Within HSE06, a regular As-As bond with added O near the interface of Al2O3 on As-terminated In0.5Ga0.5As(001) (1.2 Å into the In0.5Ga0.5As from interface 1, the upper As-terminated (001) face of In0.5Ga0.5As against Al2O3) (remark: one site in one model; one charge is only metastable; the passivant doesn't stay bonded at the defect; the defect moves or rebonds away from this site; a nearby site is lower; a lower state of another sort isn't counted; includes a wider rearrangement of the stack; this method missed its lab check) is found to have a thermodynamic charge transition level ε(-1/-2) referenced to the In<sub>0.5</sub>Ga<sub>0.5</sub>As valence band maximum of -0.95 eV.